## Me3SiNMe2/Cu(110) (clean surface), adsorbed without dissociation, 0.93/nm²
rev-vdW-DF2 results
d_min(N_ads-Cu_surf): 2.18 Å